Calculated properties

MACE-MPA-0 (machine-learned potential) predicts that La1 Nb2 O8 Sc1 (I-4) (+3% [001] uniaxial strain) has an atomic volume of 13.2 A^3/atom.
r2SCAN meta-GGA gives Ba2SrWO6 (R-3) (+0.5% uniaxial strain along [0001]) an atomic volume of 15.9 A^3/atom.